When the sublimation Ta2(C3H9NSi)2(NMe2)6(s) → Ta2(C3H9NSi)2(NMe2)6(g) (C3H9NSi has SMILES C[Si](C)(C)[N-2]) (molecular crystal, sp. gr. P1̄, Z(primitive) = 6) is calculated with rev-vdW-DF2 (remark: this method missed its lab check on differences between like compounds; this functional's sublimation energies depend on the pseudopotentials), the ΔE_sub (static, no vibrations) is 138.5 kJ mol⁻¹, the latent heat of sublimation at 298 K, estimated by subtracting 2RT from the static energy is 133.6 kJ mol⁻¹, the static sublimation energy without molecular relaxation is 142.1 kJ mol⁻¹ and the single-molecule energy change on optimisation in vacuo from the solid-state geometry is -3.6 kJ mol⁻¹.
When the sublimation In2(C7H16NO2)2(Me)4(s) → In2(C7H16NO2)2(Me)4(g) (C7H16NO2 has SMILES COCCNCC(C)(C)[O-]) (molecular crystal, space group P1̄, Z = 2 in the primitive cell, hypothetical structure based on the Al analogue) is calculated with PBE0-D4//rev-vdW-DF2 (remark: the same calculation in rev-vdW-DF2 missed its lab check on differences between like compounds), the ΔE_sub (static, no vibrations) is 127.7 kJ mol⁻¹, the latent heat of sublimation at 298 K, estimated by subtracting 2RT from the static energy is 122.7 kJ mol⁻¹ and the change in D4 dispersion energy on sublimation (static, gas minus crystal) is 142.9 kJ mol⁻¹.
We ran r2SCAN+rVV10//rev-vdW-DF2 on solid Cr(C10H9)2 (C10H9 has SMILES Cc1ccc2cccc[c-]12) (molecular crystal, sp. gr. P21/c, Z(primitive) = 4) (remark: the same calculation in rev-vdW-DF2 missed its lab check on differences between like compounds) and found that its ΔE_sub (static, no vibrations) is 129.8 kJ mol⁻¹ and its latent heat of sublimation at 298 K, estimated by subtracting 2RT from the static energy is 124.9 kJ mol⁻¹.
When solid Ir(C10H16)(C5Me5) (C10H16 has SMILES CC1=C(C)C(C)C(C)=C1C) (molecular crystal, space group Pbca, 8 formula units per primitive cell, hypothetical packing copied from the Rh analogue) is calculated with rev-vdW-DF2 (remark: this method missed its lab check on differences between like compounds; this functional's sublimation energies depend on the pseudopotentials), the ΔE_sub (static, no vibrations) is 107.0 kJ mol⁻¹, the latent heat of sublimation at 298 K, estimated by subtracting 2RT from the static energy is 102.0 kJ mol⁻¹, the static sublimation energy without molecular relaxation is 109.7 kJ mol⁻¹ and the single-molecule energy change on optimisation in vacuo from the solid-state geometry is -2.7 kJ mol⁻¹.